hybrid DFT (HSE06) run on Cl_O in the Mo(110)/m-HfO2(010)/Mo(110) stack, within the monoclinic HfO2 layer, d = 9.9 Å from the electrode's outermost plane, interface 1, 3 Hf neighbours, 9.4×10¹³ cm^-2 (remark: one site in one model; not checked against measurements) finished: formation energy with EF at the electrode Fermi level, relative to Cl2 and O2 molecules = 5.21 eV